{"formula": "CsCaHF₂", "sg": "No. 123", "case": "substitutional Ba impurity at the Cs site, 1 out of 8", "xc": "r2SCAN meta-GGA", "lattice constant a [Å]": 4.520, "c [Å]": 4.523, "mean dopant-site bond length (CN = 12) [Å]": 3.005, "change in cell volume per atom [%]": -0.955}
{"formula": "La2Hf2O5Se2", "sg": "I4/mmm", "case": "(101) surface, 8.0 Å film", "xc": "N12", "ionization potential [eV]": 3.87}
{"formula": "MgMnIn₄S₈", "sg": "No. 160", "case": "substitutional Cl impurity at the S site (next to 3 In and 1 Mg), 1 out of 16", "xc": "SCAN+rVV10", "remark": "not the ground state; doubtful: the moment doesn't fit the electron count, so bands are partly filled on this k-mesh", "total magnetic moment per cell [Bohr magnetons]": 9.739, "largest single-site spin moment (m_max) [Bohr magnetons]": 4.418}
{"formula": "NbW₇", "sg": "No. 123", "xc": "optB86b-vdW", "N(E) within ~0.4 eV of EF [states/eV per atom]": 0.419}
{"formula": "YSO(110) slab", "sg": "No. 64", "case": "film thickness 5.1 Å", "xc": "DFT (PBEsol)", "ionization potential [eV]": 4.73}
{"formula": "Ti₂IrCo₂PtAl₂", "sg": "No. 115", "xc": "PBEsol+DMFT", "largest persistent d-electron local moment in the paramagnet [Bohr magnetons]": 0.969, "largest instantaneous d-electron local moment [Bohr magnetons]": 1.594}
{"formula": "Ag2In2GaSn3", "sg": "C222", "xc": "r²SCAN+SOC", "average volume per atom [Å³/atom]": 23.3}
{"formula": "Sr₃Mg₂Al₄(010) slab", "sg": "No. 12", "case": "film thickness 9.6 Å", "xc": "BEEF-vdW", "remark": "doubtful: it includes the strain energy of another functional's geometry", "surface energy [J/m²]": 0.73}